Computed values

r²SCAN gives YCuGa2 [Cmcm] a bare Drude plasma energy of 5.54 eV, a minimum Drude plasma frequency over polarization directions of 5.03 eV, a ħω of the lowest plasmon of 13.96 eV, a localised surface plasmon Q factor (−ε_1/ε_2) for 633 nm light of 0.17, an α_s (opaque sample) of 40 % and a T_vis of a 10 nm film of 35 %.
r²SCAN gives monoclinic Sc7C2Cl10 [No. 12] an atomic volume of 20.4 Å³/atom.
r2SCAN+U gives hexagonal NiCaO3 [No. 194] an average Ca Bader charge of 1.67 e, an average Ni Bader charge of 1.47 e and an average O Bader charge of -1.05 e.
r²SCAN gives Mg5Zn4Al4 [I4/m] an average Mg Bader charge of 1.48 e, an average Zn Bader charge of -2.14 e and an average Al Bader charge of 0.29 e.